Calculated properties

Formula & Space group & Method & Hole conductivity effective mass at p = 10²¹ cm⁻³ and 600 K [m0] & S (p-type, 10²¹ cm⁻³, 600 K, constant τ) [uV/K] & Best-to-worst-axis S²σ ratio at 600 K, at the electron concentration that maximises the best-axis S²σ & Ratio of the maximum p-type power factor along the best axis to the worst-axis power factor at the same carrier concentration and 600 K & n-type Fermi surface complexity factor Nv*K* (10²¹ cm⁻³, 600 K) & Hole complexity factor at 600 K and p = 10²¹ cm⁻³ \\
\hline
tetragonal tungsten trioxide & P4/nmm, No. 129 & Boltzmann transport at a constant relaxation time (r²SCAN's bands fitted to HSE06's, with spin-orbit coupling) & 1.58 & 127 & 1000 & 23.8 & 1.6 & 1.9 \\
hexagonal lithium peroxide & P6_3/mmc, No. 194 & Boltzmann transport at a constant relaxation time (r²SCAN's bands fitted to HSE06's, with spin-orbit coupling) & 3.43 & 253.7 & 7.6 & 1.0 & 1.7 & 3.3 \\
Cs4Ti3S14 & C2/c & Boltzmann transport at a constant relaxation time (r²SCAN's bands fitted to HSE06's, with spin-orbit coupling) & 3.67 & 62 & 70.7 & 20.3 & 0.2 & 0.2 \\